According to HSE06, the point defect V(O)^0 (next to 4 Cd and 2 Zn) in magnesium cadmium zinc oxide Mg2CdZnO4 (P4/mmm, tetragonal) (32-atom cell, from the pure elements) (remark: doubtful: it includes the strain energy of another functional's geometry) has a formation energy E_f of 2.89 eV.
According to rVV10, the point defect Cr(i)^0 in chromium aluminum selenide CrAlSe3 (Cmc21, orthorhombic) (30-atom cell, from the pure elements) has a formation energy E_f of 1.64 eV.
At the HSE06 level, a neutral Ta-on-Ga antisite in Ta4CuGa (I422) (24-atom cell, from the pure elements) (remark: doubtful: it includes the strain energy of another functional's geometry) shows a formation energy E_f of 3.31 eV.
According to r2SCAN, the point defect Al(B)^0 in AlBGaP3 (P3m1, trigonal) (54-atom cell, from the pure elements) has a formation energy E_f of -2.03 eV.
According to LDA, a neutral S vacancy (site 1 of 4) in S (P212121) (32-atom cell, from the pure elements) (remark: doubtful: it includes the strain energy of another functional's geometry) has a formation energy E_f of 0.44 eV.
According to r2SCAN-L, a neutral Ge interstitial in Nb5Ge3 (P63/mcm) (32-atom cell, Ge-rich) (remark: doubtful: it includes the strain energy of another functional's geometry) has a formation energy E_f of -0.70 eV.
According to HSE06, the point defect Bi(In)^0 in bismuth indium sulfide Bi3InS6 (Cmc21, orthorhombic) (40-atom cell, from the pure elements) (remark: doubtful: it includes the strain energy of another functional's geometry) has a formation energy E_f of 1.37 eV.
According to r2SCAN, the point defect V(Ir)^0 in yttrium iridium palladium carbide Y2IrPdC (P4/mmm, tetragonal) (40-atom cell, from the pure elements) has a formation energy E_f of 3.74 eV.
According to HSE06, the point defect In(Al)^0 in AlBIn2Sb4 (P1, triclinic) (32-atom cell, from the pure elements) (remark: doubtful: it includes the strain energy of another functional's geometry) has a formation energy E_f of -0.01 eV.
At the PET-OMat-S (machine-learned potential) level, a neutral Pd vacancy (site 2 of 4) in Hf2MnPd9 (P4/mmm) (24-atom cell, from the pure elements) shows a formation energy E_f of 2.19 eV.
At the r2SCAN+D3(BJ)-ATM level, the point defect V(Pt)^0 in calcium platinum germanide Ca2Pt2Ge (Fdd2, orthorhombic) (30-atom cell, from the pure elements) shows a formation energy E_f of 2.21 eV.
At the r2SCAN level, a neutral Se vacancy in Y6Ge3Se2Te (C2/m) (36-atom cell, from the pure elements) shows a formation energy E_f of 4.97 eV.
According to WC, a neutral Si-on-Sn antisite (site 1 of 3) in Sn3Si5 (Pmm2) (32-atom cell, Si-rich) (remark: doubtful: it includes the strain energy of another functional's geometry) has a formation energy E_f of 0.18 eV.
According to r2SCAN, a neutral Y vacancy (site 2 of 2) in MgY3Pd2CuAl2 (Amm2) (36-atom cell, from the pure elements) has a formation energy E_f of 3.21 eV.
According to PBEsol, a neutral Al interstitial in HfPdNiAl (P-3m1) (32-atom cell, from the pure elements) (remark: doubtful: a label or description may not fit the structure that was computed) has a formation energy E_f of 0.16 eV.
According to PET-OMat-S (machine-learned potential), a neutral vanadium-on-Mo antisite defect (site 1 of 2) in vanadium molybdenum niobium sulfide VMo2NbS8 (Cm, monoclinic) (24-atom cell, from the pure elements) (remark: doubtful: it includes the strain energy of another functional's geometry) has a formation energy E_f of 0.07 eV.
At the AM05 level, a neutral Si vacancy in Lu2Si2O7 (P41212) (44-atom cell, from the pure elements) (remark: doubtful: it includes the strain energy of another functional's geometry) shows a formation energy E_f of 12.86 eV.
At the vdW-DF-C09 level, a neutral Rb vacancy (17-fold site) in Rb5Hg19 (I4/m) (24-atom cell, Rb-rich) (remark: doubtful: it includes the strain energy of another functional's geometry) shows a formation energy E_f of 3.12 eV.
According to MS-B86bl, a neutral Zr vacancy in HfZrV4 (F-43m) (24-atom cell, from the pure elements) (remark: doubtful: it includes the strain energy of another functional's geometry) has a formation energy E_f of 3.80 eV.
According to LDA, the point defect Cu(Sc)^0 in CaSc2Cu9 intermetallic (C2/m, monoclinic) (36-atom cell, from the pure elements) (remark: doubtful: it includes the strain energy of another functional's geometry) has a formation energy E_f of 1.18 eV.
At the PBEsol level, the point defect V(Sn)^0 (site 5 of 6) in Ge3SiSn3 (Cm, monoclinic) (42-atom cell, from the pure elements) shows a formation energy E_f of 1.55 eV.
According to r2SCAN, the point defect Au(i)^0 in Mg3Au12In intermetallic (P4/mmm, tetragonal) (32-atom cell, from the pure elements) has a formation energy E_f of 2.29 eV.
At the HSE06 level, a neutral Y vacancy in YRh2GaSi (P4/nmm) (30-atom cell, from the pure elements) (remark: doubtful: it includes the strain energy of another functional's geometry) shows a formation energy E_f of 4.21 eV.
At the LDA level, the point defect As(Sb)^0 (site 4 of 4) in AsGa4InSb4 (R3m, rhombohedral) (30-atom cell, from the pure elements) (remark: doubtful: it includes the strain energy of another functional's geometry) shows a formation energy E_f of -0.11 eV.